Simulation summary

Crystal; Symmetry; Case; Theory; Remark; Result
amorphous In-Ga-Zn oxide (In:Ga:Zn = 4:2:3); -; In atom (bonded to 6 O at 2.12 to 2.31 Å), defect-free, quenched sample 3; LAK on r2SCAN geometries; "such values missed their lab check, which had only other elements; a learned potential made the glass"; quadrupole coupling C_Q of ¹¹⁵In 109 MHz
wurtzite zinc oxide; #186; Ni replacing Zn, charge state +1, 3 unpaired electrons, free-carrier scattering neglected, defect concentration 1 × 10²⁰ cm⁻³; PBEsol (partly with r2SCAN force constants) + T-matrix and Boltzmann transport; "the same calculation in r2SCAN missed its lab check on dopants that give free carriers; the defect's scattering is probably a little low; leaves out scattering by the defect's spin or reorientation"; "lattice thermal conductivity at 300 K (perpendicular to c) 41.9 W/(m K); lattice thermal conductivity at 300 K (along c) 45.4 W/(m K)"
amorphous SiO2 with 4.1×10¹⁴ OH/cm²; -; "reaction [C2H3O2]* + Ru(PhEt)(Et-chd) → [C2H3O2]Ru(PhEt)* + Et-chd (Ru(PhEt)(Et-chd) = (1-ethyl-1,4-cyclohexadiene)(ethylbenzene)ruthenium) at a full inhibitor layer of acetic acid (bound by AcOH + OH* → C2H3O2* + H2O; 3.4 per nm²), lateral cell area: 1.45 nm²"; HSE06-D3(BJ)//r2SCAN+rVV10; "not checked against measurements; from a constrained structure, not a true saddle; one patch of a glass that a learned potential made; the products lie above the transition state; the slab has a lower form"; transition-state energy (relative to the separated reactants) 1.53 eV
amorphous In-Ga-Zn oxide (In:Ga:Zn = 3:1:2); -; "O atom (bonded to 3 In and 1 Zn; 2.92 Å from the defect) at an O vacancy (charge 0; the missing O was bonded to 2 In and 2 Zn; nearest metals Zn at 1.7 Å, In at 2.0 Å, Zn at 2.3 Å, In at 2.5 Å and In at 3.2 Å)"; r²SCAN; "not checked against measurements; a learned potential made the glass; it may ionize in a larger cell; with the core hole its sign may differ"; "initial-state O 1s binding-energy shift (relative to its element's mean in the defect-free film) 0.07 eV; initial-state O 1s binding-energy shift (relative to the same atom without the defect) 0.12 eV"
the reaction NH3* + I* → NH2* + HI* on Ru(0001); -; -; rev-vdW-DF2; not checked against measurements; reaction energy (each species adsorbed separately) 2.24 eV
V_O in amorphous In-Ga-Zn-O (In:Ga:Zn = 10:1:1 at. ratio); -; sample-averaged, E_F = CBM, ½O2 reference; HISS; "a learned potential made the glass; not checked against measurements"; "formation energy at the most stable site (charge +2) 2.01 eV; formation energy at the most stable site (charge 0) 2.56 eV"
polar Pca2₁ phase of Hf0.5Zr0.5O2 with 12.5 cat.% Ce; -; (001) epitaxial film, -2% biaxial strain, alloy modeled by one Hf14Zr14Ce4O64 SQS; r2SCAN+rVV10; -; "mean Bader charge of Ce 2.41 e; mean Bader charge of Hf 2.72 e; mean Bader charge of Zr 2.68 e; mean Bader charge of O -1.33 e"
diamond cubic silicon; -; Nb interstitial defect, charge 0, spin 1/2, about C3v symmetry, nucleus: Si with 4 Si at 2.36 Å, 5.93 Å from the atom with the most spin, mean of 3 alike; PBEsol on HSE06 geometries; sensitive to the k-mesh; net spin on the atom (in its Voronoi cell) 0.008 electrons
nonpolar o-phase (Pbcn) HfO2 (111) film with 5 layers of metal ions and vacuum on both sides; -; 4.9 × 5.7 × 5.2 Å cell setting, -1.5% equibiaxial strain, adsorbate-free; r2SCAN+rVV10; "not checked against measurements; the film left that phase as it relaxed, and what it became depends on the search"; "mean bond length in cation layer 1 (counted from the surface, mean of both faces) 2.088 Å; mean bond length in cation layer 2 (counted from the surface, mean of both faces) 2.109 Å; mean bond length in cation layer 3 (counted from the surface, mean of both faces) 2.111 Å"
an isolated pair of neutral Br atoms; -; lowest electronic state found, head-on collision, by centre-of-mass energy; scalar-relativistic Hartree-Fock; not checked against measurements; "distance of closest approach (at 1000 eV) 0.617 Å; distance of closest approach (at 3000 eV) 0.4314 Å"
process SiCl3(O2CH)(g) + e⁻ → SiCl3(g) + O2CH⁺(g, rearranged) + 2e⁻; -; -; ωB97M-V//ωB97X-D3(BJ); not checked against measurements; thermochemical threshold energy at 0 K 12.56 eV
SiH4 on clean Nb(110); -; coverage 0.81 per nm², reacted: split into SiH (on Nb) and 3 × H (on Nb), 3 Si-H bonds opened; r2SCAN+rVV10; -; "net Bader charge on the adsorbate's original atoms -2.34 e; work function change on adsorption 0.00 eV"
gaseous TaH2⁺; -; triplet, cation of: tantalum dihydride; PBE0-D3(BJ)//ωB97X-D3(BJ); the singlet is spin-contaminated, so the true gap is probably about twice this; electronic energy of the singlet relative to the triplet 0.23 eV
amorphous form of Ga2O3; -; "O atom (bonded to 3 Ga; 3.07 Å from the defect) at interstitial H (charge -1; as H on metal; nearest metals Ga at 1.5 Å, Ga at 2.9 Å, Ga at 2.9 Å, Ga at 3.0 Å and Ga at 3.3 Å)"; LAK on r2SCAN geometries; "such values missed their lab check; a learned potential made the glass; usually not the lowest form at this charge"; quadrupole coupling C_Q of ¹⁷O 3.88 MHz
gaseous dicobalt hexacarbonyl tert-butylacetylene (CCTBA); -; "Co atom (bonded to 5 C and Co; one of 2 alike), molecule in isolation"; PBEsol ΔSCF on r2SCAN+rVV10 geometries; "its calibration, in a metal, may not carry over; less sure for a transition metal in a compound"; core-level Co 2p3/2 binding energy (from the vacuum level, calibrated to one measured line) 786.84 eV
zinc-blende ZnSe; F-43m; interstitial Ru; DD-RSH-CAM; "a lower state may be missing; this method missed its lab check on levels"; "zero phonon line (hole capture at charge 0) 1.88 eV; relaxation energy (hole capture at charge 0) 0.46 eV; mean phonon energy (hole capture at charge 0) 20 meV; lower bound on the Huang Rhys factor (hole capture at charge 0) 23.0; classical barrier to nonradiative capture (hole capture at charge 0) 1.10 eV; emission peak if radiative (hole capture at charge 0) 1.42 eV"
ZrO2:Gd (6.25 cat%) in the monoclinic P21/c phase with compensating V_O on 1.56% of sites; -; coherent with the (001) plane of the polar phase at +2% biaxial strain, in its own most stable orientation, one SQS supercell (Zr30Gd2O63); GGA-PBEsol; not checked against measurements; energy relative to the polar Pca21 film -72.0 meV per formula unit
clean W(110) vs. a-Si3N4, σ(NH2) = 4.3 nm⁻², σ(NH) = 4.3 nm⁻²; -; "initial uptake of trichloro(cyclopentadienyl)hafnium after the inhibitor acetylacetone (enol) (100 Pa; a full layer wherever it stays), precursor pressure of 10 Pa"; transition-state theory on rev-vdW-DF2//r2SCAN+rVV10 (no better than guessing on published processes); "this method missed its lab check on sticking probabilities; first steps on ideal surfaces, not a film's selectivity; one patch of a glass that a learned potential made; the limits are for a further step that takes 1 s or no time; the slab has a lower form; this approach missed its lab check on selectivity; uptake on W(110) is rough"; "lower limit of log10 of the uptake rate on W(110) over that on Si3N4 (150 °C) -22.3; lower limit of log10 of the uptake rate on W(110) over that on Si3N4 (250 °C) -18.4; lower limit of log10 of the uptake rate on W(110) over that on Si3N4 (350 °C) -17.2; upper limit of log10 of the uptake rate on W(110) over that on Si3N4 (150 °C) -19.7; upper limit of log10 of the uptake rate on W(110) over that on Si3N4 (250 °C) -15.7; upper limit of log10 of the uptake rate on W(110) over that on Si3N4 (350 °C) -12.9"
wurtzite AlN doped with 33.3% Sc on the cation sites; -; (0001) film, equibiaxial strain 0%, one SQS realization (Al32Sc16N48), single polarization domain; GGA-PBEsol; not checked against measurements; "piezoelectric constant e33 2.69 C/m²; piezoelectric constant e31 -0.78 C/m²; piezoelectric constant e15 -0.25 C/m²; piezoelectric constant e31,f of a clamped film -2.71 C/m²"
bare Pt(111) surface; -; one impact of a neutral 4 eV Xe atom, θ_i = 45° from the normal, impact parameters b_1 = 1.69 Å and b_2 = 0.41 Å (both top-layer Pt), T_s = 0 K, depth = 0 at the topmost host atom, negative above; r2SCAN molecular dynamics; one trajectory, not a mean; "distance from the projectile to its nearest atom (at 143 fs) 2.36 Å; distance from the projectile to its nearest atom (at 179 fs) 2.85 Å; distance from the projectile to its nearest atom (at 245 fs) 2.99 Å; distance from the projectile to its nearest atom (at 305 fs) 3.62 Å; distance from the projectile to its nearest atom (at 365 fs) 4.16 Å; distance from the projectile to its nearest atom (at 425 fs) 4.61 Å"
Fe2P-type palladium silicide; -; -; r²SCAN; not checked against measurements; "share of the Fermi surface area (closed electron pockets) 39 %; share of the Fermi surface area (open sheets) 47 %; share of the Fermi surface area (closed hole pockets) 15 %"
cubic germanium; #227; relaxed [100] tensile loading at a fixed hydrostatic pressure of −2 GPa, stress and strain measured from equilibrium at that pressure; r²SCAN; -; "distance between the Ge-Ge neighbours that the load stretches most (at 27.5% tensile strain) 2.682 Å; distance between the Ge-Ge neighbours that the load stretches most (at 30% tensile strain) 2.697 Å; distance between the Ge-Ge neighbours that the load stretches most (at 32.5% tensile strain) 2.707 Å"
gas-phase oxidative addition Ru(tmm)(CO)2 + HI → RuH(tmm)I(CO)2; -; tmm: trimethylenemethane; ωB97X-D3(BJ); "a species has a lower, rearranged form; a species is a high-lying triplet, not what would really form"; Hirshfeld charge on the Ru in the product 0.26 e
gas-phase reaction CH3C(O)OH + Si(OCH3)(OSiH3)3 → Si(OH)(OSiH3)3 + CH3OC(CH3)O; -; "second reactant: a molecular model of a methoxy group; surface modeled: silica"; r2SCAN-D4//ωB97X-D3(BJ); not checked against measurements; activation enthalpy at 298 K (from separated reactants, singlet path) 209.7 kJ/mol